Simulation summary

K2Al4GeSiAs2 (P3m1), (11-20) surface / r2SCAN+rVV10 / surface energy 0.67 J/m2
monoclinic KSbSe$_{2}$ (Cc, #9), (100) surface plane / r2SCAN+rVV10 (remark: may be polar) / surface energy 0.25 J/m2